First-principles data

crystal & system & functional & remark & result \\
\hline
a-Al2O3 with a crystalline Ti3NbN4 metal gate, with 4.5 interfacial O atoms per nm² & - & r2SCAN with HSE06 band edges & a learned potential made the glass; doubtful & p-SBH 2.816 eV \\
P63/mmc Ru(0001) on Fd-3m ZrMo2(111) & - & r2SCAN+rVV10 & - & separation work 5.54 J/m^2; shortest nearest-neighbor distance across the interface 2.64 Å; junction contact potential 0.43 eV \\
TiN(001) film on In0.5Ga0.5As(001) substrate, Sb on the As site at the interface & areal density 0.72 × 10¹⁴ cm⁻² & r2SCAN meta-GGA & an idealized interface; this method failed its lab check on Si and Ge & segregation energy from bulk In0.5Ga0.5As -0.35 eV \\
I41/amd WB(001) on Fm-3m TbAs(100) & - & r2SCAN+rVV10 & - & separation work 1.84 J/m^2; shortest nearest-neighbor distance across the interface 2.18 Å; junction contact potential 0.69 eV \\
Cr3Si on Si(110), with segregated Ba & - & r2SCAN meta-GGA & - & specific interface energy γi 1.61 J/m^2 \\
P42/mnm GeO2(110) on P63/mmc MoS2(0001) & - & r2SCAN+rVV10 & - & separation work 0.34 J/m^2; shortest nearest-neighbor distance across the interface 2.92 Å; potential step due to the interface dipole -0.08 eV \\
cubic ruthenium aluminide (110) covered by orthorhombic lanthanum lutetium oxide (001) & - & r2SCAN+rVV10 & an idealized interface; this method failed its lab check & relaxed-ion A/C of the interface 0.4 m²/F; extra SiO₂-equivalent thickness with electronic and lattice screening 0.2 Å \\
TaNi2Ga/aluminum phosphide (001) interface & - & r2SCAN meta-GGA & - & specific interface energy γi 1.10 J/m^2 \\
P63/mmc Ti2AlC(0001) on P4/nmm LaOCl(001) & - & r2SCAN+rVV10 & this method failed a lab check: work of separation & separation work 1.20 J/m^2 \\
Er5Si3/H-terminated diamond(110) interface & - & r2SCAN with HSE06 band edges & this method failed its lab check; 4f levels left out & n-SBH 4.31 eV; p-SBH 0.99 eV \\
triclinic calcium pyrovanadate (101) on top of hexagonal copper(I) iodide (11-20) & - & r2SCAN+rVV10 with HSE06 band edges & - & ΔEv (Ca2V2O7 relative to CuI) -2.64 eV; ΔEc (Ca2V2O7 relative to CuI) -0.73 eV \\
palmierite-type Ba3P2O8(0001) covered by tetragonal Hf3Si2(110) & - & r2SCAN+rVV10 & this method failed a lab check: work of separation & separation work 0.99 J/m^2 \\
CuSc on amorphous Al2O3 & - & r2SCAN meta-GGA & a learned potential made the glass & metal work function after separation from the dielectric 3.076 eV; W_sep (unrelaxed) 3.621 J/m^2 \\
cubic scandium monosulfide (100) covered by orthorhombic platinum digermanide (010) & - & r2SCAN+rVV10 & - & separation work 1.42 J/m^2; shortest nearest-neighbor distance across the interface 2.71 Å; junction contact potential 2.03 eV \\
Ru2Si/c-BN(110) interface & - & r2SCAN meta-GGA & - & specific interface energy γi 3.83 J/m^2 \\
orthorhombic germanium selenide (001) on top of orthorhombic strontium pyroniobate (010) & - & r2SCAN+rVV10 with HSE06 band edges & - & ΔEv (GeSe relative to Sr2Nb2O7) 3.12 eV; ΔEc (GeSe relative to Sr2Nb2O7) 0.40 eV \\
junction between Hg0.375Zn0.625S0.5625Te0.4375 and Zn0.5Cd0.5S0.1875Se0.8125, pseudomorphic on GaAs(001) & - & HSE06 + spin-orbit coupling & - & ΔEc (Zn0.5Cd0.5S0.1875Se0.8125 relative to Hg0.375Zn0.625S0.5625Te0.4375) 0.064 eV; ΔEv (Hg0.375Zn0.625S0.5625Te0.4375 relative to Zn0.5Cd0.5S0.1875Se0.8125) 0.783 eV; computed band gap Eg of Hg0.375Zn0.625S0.5625Te0.4375 0.973 eV; computed band gap Eg of Zn0.5Cd0.5S0.1875Se0.8125 1.820 eV \\
crystalline AgZr on amorphous HfO2 & - & r2SCAN with HSE06 band edges & a learned potential made the glass; doubtful & p-SBH 4.374 eV \\
cubic scandium antimonide (100)/high-temperature barium germanate (001) contact & - & r2SCAN+rVV10 with HSE06 band edges & this method failed a lab check: a barrier's change between two metals on one substrate & n-SBH 0.61 eV; p-SBH 4.89 eV \\
P63mc BeO(11-20) on R-3m BaTiF6(11-20) & - & r2SCAN+rVV10 with HSE06 band edges & - & ΔEv (BeO relative to BaTiF6) 2.85 eV; ΔEc (BeO relative to BaTiF6) 5.81 eV \\
amorphous Ge0.8Hf0.2O2 on GaN & - & dielectric-dependent PBE0 & a learned potential made the glass & computed electronic band gap of the insulating layer 6.555 eV \\
tantalum disilicide/O-terminated diamond(111) interface & - & r2SCAN with HSE06 band edges & this method failed its lab check & n-SBH 2.65 eV; p-SBH 2.65 eV \\
platinum silicide/silicon(001) interface, with interfacial In & - & r2SCAN with HSE06 band edges & this method failed its lab check & n-SBH 0.78 eV; p-SBH 0.34 eV \\
bixbyite dysprosium oxide (110) covered by hexagonal close-packed lutetium(0001) & - & r2SCAN+rVV10 & - & shortest nearest-neighbor distance across the interface 2.07 Å; potential step due to the interface dipole 2.38 eV \\
cubic cadmium selenide (110) covered by orthorhombic germanium monosulfide (100) & - & r2SCAN+rVV10 & - & separation work 0.28 J/m^2; shortest nearest-neighbor distance across the interface 3.23 Å; potential step due to the interface dipole -0.20 eV \\
hexagonal molybdenum mononitride (11-20) covered by trigonal silica(10-10) & - & r2SCAN+rVV10 & an idealized interface; this method failed its lab check & inverse interface capacitance 1/Ci (ions frozen) -1.8 m²/F; EOT adder in the frozen-ion approximation -0.6 Å \\
antimony(0001)/ruthenium diboride-type ruthenium diboride (110) & - & r2SCAN+rVV10 & - & ideal work of separation (W_sep) 1.22 J/m^2; work of adhesion (capped at twice the metal surface energy) 0.60 J/m^2; equilibrium contact angle 0 deg; metal–substrate distance 2.12 Å \\
rhombohedral RbLuS2(10-14) on top of monoclinic arsenic triselenide (010) & - & r2SCAN+rVV10 with HSE06 band edges & - & ΔEv (RbLuS2 relative to As2Se3) 0.06 eV; ΔEc (RbLuS2 relative to As2Se3) 1.33 eV \\
orthorhombic platinum silicide (100) covered by cubic titanium carbide (100) & - & r2SCAN+rVV10 & - & separation work 2.55 J/m^2; shortest nearest-neighbor distance across the interface 1.84 Å; junction contact potential -0.57 eV \\
Pbcn Mo2C(010) on P6322 BaAl2O4(0001) & - & r2SCAN+rVV10 & this method failed a lab check: work of separation & separation work 2.12 J/m^2 \\
tantalum(110)/orthorhombic perovskite-type lanthanum scandate (100) & - & r2SCAN+rVV10 & - & metal–substrate distance 1.41 Å \\
Zn_Ga substitutional defect at the HfN(111)/GaN(0001) heterointerface & areal density 2.85 × 10¹⁴ cm⁻² & HSE06 hybrid DFT & another sort of site lies lower; the reference site may not be converged; a lone dopant may differ; an idealized interface; the same calculation in r2SCAN failed its lab check on Si and Ge & segregation energy from bulk GaN -1.47 eV \\